Calculated properties

LAK on r2SCAN geometries gives InGaZnO4 (R3m) with Ce on 25% of the In sites (3.1×10²¹ cm⁻³) (crystal with Ga and Zn in separate layers, periodic array of neutral dopants, at the undoped r2SCAN lattice, no spin-orbit coupling) (remark: not checked against measurements; dopant states pin the Fermi level, so the carrier count is an estimate) a Ce contribution to the conduction band minimum of 0.7 % and a conduction band edge spin splitting (minority minus majority) of 0.006 eV.